Simulation summary

MoOCl⁻ formation by electron attachment to gas-phase MoOClI with loss of a neutral iodine atom | r²SCAN-D4//ωB97X-D3(BJ) (remark: not checked against measurements; a ground state's spin is unsure) | Eth (thermochemical, 0 K) 1.86 eV